Simulation summary

According to ωB97X-D3(BJ), the gas-phase silylation MoF5 + SiH2Cl2 → Mo(SiHCl2)F4 + HF has a length of the new hydrogen–fluorine bond in the second reaction product of 0.93 Å and a Mayer bond order of the new H-F bond in the second product of 0.97.
According to ωB97X-D3(BJ), the product complex for the gas-phase protonolysis reaction ZrF3I + HI → ZrF2I2 + HF (singlet spin state) has a r_H–F (bond formed during the reaction) of 0.95 Å and a Mayer bond order of the H–F bond formed in the reaction of 0.87.
According to ωB97X-D3(BJ), the pre-reaction complex of the gas-phase protolysis ZrF4 + HN(CH3)2 → Zr(N(CH3)2)F3 + HF (singlet spin state) has a r_H–F (bond formed during the reaction) of 2.86 Å and a Mayer bond order of the H–F bond formed in the reaction of 0.00.
According to ωB97X-D3(BJ), the pre-reaction complex of the gas-phase protolysis InF3 + (CH3)2NNH2 → In(CH3N(CH3)NH)F2 + HF (singlet spin state) has a r_H–F (bond formed during the reaction) of 2.19 Å and a Mayer bond order of the H–F bond formed in the reaction of 0.04.
At the ωB97X-D3(BJ) level, the transition state of the gas-phase protolysis TaF5 + CH3C(O)OH → Ta(CH3C(O)O)F4 + HF (singlet path) shows a d(H–F) of the forming bond of 0.98 Å and a BO_Mayer(H–F) of the forming bond of 0.82.
At the ωB97X-D3(BJ) level, the transition state of the gas-phase protolysis RuF5 + HN(CH3)2 → Ru(N(CH3)2)F4 + HF (quartet path) shows a d(H–F) of the forming bond of 1.02 Å and a BO_Mayer(H–F) of the forming bond of 0.74.